First-principles data

When a surface Ru atom (bonded to 9 Ru, and to Ru of the adsorbate; level with the adsorbate-free surface's top heavy atom) beside the adsorbed product of the step RuO4 → RuO3* + O* on bare Ru(0001) (coverage 0.99 per nm²) is calculated with r2SCAN ΔSCF on r2SCAN+rVV10 geometries (remark: its lab check passed, but had no case like this; the product may have lower forms), the Ru 3d5/2 core-electron binding energy (CEBE) from E$_F$ on a scale anchored to one measured line is 279.72 eV, the Ru 3d5/2 BE shift from the substrate signal is -0.27 eV, the Ru 3d5/2 initial-state shift vs. the substrate line is -0.20 eV and the relaxation contribution to the Ru 3d5/2 chemical shift with respect to the substrate peak is -0.07 eV.
When a Ru atom (bonded to 7 C, and to 3 Mo of the surface) of intact adsorbed (benzene)(1,3-cyclohexadiene)ruthenium on clean Mo(110) (surface coverage 0.89 nm⁻²) is calculated with RPBE ΔSCF on r2SCAN+rVV10 geometries (remark: its lab check passed, but had no case like this; partly dissociated, with a bond stretched by over 18%; its calibration, in a metal, may not carry over; less sure for a transition metal in a compound), the Ru 3d5/2 core-electron binding energy (CEBE) from E$_F$ on a scale anchored to one measured line is 280.29 eV.
When a surface Ru atom (bonded to 6 Al and 4 Ru, and to Si of the adsorbate; 0.1 Å above the adsorbate-free surface's top heavy atom; one of 2 alike) beside intact adsorbed SiF2 on clean RuAl(110) surface (surface coverage 1.00 nm⁻²) is calculated with r2SCAN ΔSCF on r2SCAN+rVV10 geometries (remark: its lab check passed, but had no case like this; its calibration, in a metal, may not carry over), the Ru 3d5/2 core-electron binding energy (CEBE) from E$_F$ on a scale anchored to one measured line is 278.74 eV.
When a Ru atom (in C8H8O2Ru; bonded to 6 C, and to 3 Cu of the surface) of reacted tricarbonyl(1,3-cyclohexadiene)ruthenium (split into C8H8O2Ru (on Cu) and CO (on Cu)) on clean Cu(111) (surface coverage 1.14 nm⁻²) is calculated with RPBE ΔSCF on r2SCAN+rVV10 geometries (remark: its lab check passed, but had no case like this; its calibration, in a metal, may not carry over; other products may be lower; less sure for a transition metal in a compound), the Ru 3d5/2 core-electron binding energy (CEBE) from E$_F$ on a scale anchored to one measured line is 280.46 eV.